First-principles data

We ran PBEsol ΔSCF on r2SCAN+rVV10 geometries on an O atom (bonded to H and C; donating an H bond to O) of intact adsorbed HCOOH on hydroxylated monoclinic HfO2(-111), with 2.3 terminal OH, 2.3 bridging OH and 2.3 H2O per nm² (coverage 0.76 per nm²) (remark: its lab check passed, but had no case like this; at best metastable, as a reacted form is lower) and found that its O 1s binding energy (referenced to the vacuum level of the adsorbate-free surface, calibrated to one measured line) is 538.16 eV and its O 1s chemical shift referenced to the substrate's own O 1s line is 3.27 eV.